First-principles data

1. amorphous In-Ga-Zn oxide (In:Ga:Zn = 1:2:1), 17 O atoms (those within 4 Å of the defect) at an O vacancy holding one H (charge -1; as H on metal; the missing O was bonded to 2 In and 1 Ga; nearest metals Ga at 1.6 Å, In at 1.9 Å, In at 2.3 Å, In at 3.2 Å and Zn at 3.3 Å): r²SCAN (remark: not checked against measurements; a learned potential made the glass; metals trap two of the electrons, and in HSE06 such forms are almost never as stable as charge +1; without the cell's charged background, about 0.2 eV higher per unit of positive charge) average defect-induced change in the initial-state O 1s binding energy of the same atoms -0.01 eV
2. silicon, substitutional Te dopant, charge +1, spin 1/2, about Td symmetry, nucleus: Si with 4 Si at 2.35 to 2.36 Å, 5.76 Å from the atom with the most spin, mean of 12 alike: PBEsol on HSE06 geometries (remark: probably depends on the cell's size; sensitive to the k-mesh; the isotropic part lacks core polarization) Fermi-contact hyperfine coupling a for silicon-29 -17.1 MHz, axial component b of the ²⁹Si hyperfine tensor (A∥ = a + 2b) -0.24 MHz
3. monoclinic HfO2 [P21/c], Ag on Hf's site, net spin 0 μB at charge -1 and 1 μB at charge -2: DD-r2SCAN + one-dimensional multiphonon theory with HSE06 coupling (remark: the host also self-traps holes; other routes probably dominate; such values missed their lab check badly, and real capture can be far faster) hole trapping cross-section at 300 K, direct multiphonon mechanism, trap charge -2 before capture 1e-17 cm²
4. SiH2(NEt2)2 adsorbed on fluorinated monoclinic ZrO2(-111), with 18.0 F per nm², molecular adsorption, coverage 0.75 nm⁻²: r2SCAN+rVV10 (remark: the surface is metastable, as it has a lower form; a bond of the surface opens) distortion energy of the surface on adsorption 0.30 eV, adsorbate distortion energy 0.14 eV, interaction energy of the deformed adsorbate and surface -1.49 eV, E$_{ads}$,nl (nonlocal dispersion part of the adsorption energy) -0.67 eV
5. zinc-blende AlP [F-43m], O on P's site: HSE (remark: this method missed its lab check) transition level ε(1+/0) measured from the VBM 1.76 eV, transition level ε(1+/0) measured down from the CBM 0.52 eV, transition level ε(0/1-) measured from the VBM 2.00 eV, transition level ε(0/1-) measured down from the CBM 0.28 eV
6. polar orthorhombic Hf$_{0.5}$Zr$_{0.5}$O$_2$ with Si substituting for 6.25% of the cations, stress-free, one SQS (Hf$_{15}$Zr$_{15}$Si$_2$O$_{64}$), homogeneous switching, polar layers become spacers and spacers become polar: LDA (remark: not checked against measurements) energy of the polarization-reversed state with respect to the starting state, for a fixed dopant arrangement -2.2 meV per formula unit, c-axis spontaneous polarization, half the polarization change on switching 44.7 μC cm⁻²
7. gaseous trimethoxy(propyl)silane (Si(nPr)(OMe)3), C atom (bonded to 3 H and O; one of 3 alike), isolated-molecule calculation: RPBE ΔSCF on r2SCAN+rVV10 geometries C 1s core ionization energy (vacuum-level reference, calibrated using one measured peak) 291.99 eV, C 1s XPS peak shift in binding energy, referenced to C with 4 bonded H neighbours in CH$_4$ vapour 1.15 eV
8. clean ruthenium (0001) surface, reaction [C5HF6O2]* + Ru(EtCp)2 → EtCp* + [C5HF6O2]Ru(EtCp)* (Ru(EtCp)2 = bis(ethylcyclopentadienyl)ruthenium) at a full inhibitor layer of hexafluoroacetylacetone (enol) (bound by Hhfac → C5HO2F6* + ½ H2; 2.5 per nm²), supercell area 1.57 nm², p$_{gas}$ = 10 Pa: transition-state theory on optB88-vdW//r2SCAN+rVV10 (remark: not checked against measurements; from a constrained structure, not a true saddle; its electronic state is in doubt; with estimated vibrations) log10 of the rate constant from the adsorbed state in s⁻¹ at 250 °C -43.6
9. gaseous Ir(PF3)⁻, singlet, anion of: (trifluorophosphine)iridium: r2SCAN-D4//ωB97X-D3(BJ) (remark: a ground state's spin is unsure) electronic energy of the triplet state with respect to the singlet state 0.21 eV
10. vitreous Si$_3$N$_4$, over 5 realizations of a 112-atom cell: PBE0-D3(BJ) on r2SCAN+rVV10 geometries (remark: a learned potential made the glass) theoretical median zone-center bandgap with tail states included 4.89 eV
11. activated complex in the gas-phase protolytic reaction between MoO$_2$I$_2$ and CH$_3$OH that yields MoO$_2$(CH$_3$O)I and HI, via the spin-singlet route: ωB97X-D3(BJ) Mo···I separation in the bond undergoing cleavage 3.17 angstrom, Mayer bond order of the breaking Mo–I bond 0.42, H···O separation in the bond undergoing cleavage 1.38 angstrom, Mayer bond order of the breaking H–O bond 0.23, r_Mo–O (forming bond) 1.96 angstrom, Mayer bond order (MBO) of the Mo–O bond being formed 0.66
12. bond scission of adsorbed MoF$_2$ that gives MoF* and F* on molybdenum (110): harmonic transition-state theory on r2SCAN+rVV10//rev-vdW-DF2 (remark: the same calculation in rev-vdW-DF2 missed its lab check on barriers) decadic logarithm of the forward rate coefficient in s⁻¹ at 200 °C 3.9, decadic logarithm of the forward rate coefficient in s⁻¹ at 300 °C 5.6, decadic logarithm of the forward rate coefficient in s⁻¹ at 400 °C 6.8, log10 of the reverse rate constant in s⁻¹ at 300 °C, per site at unit coverages 6.8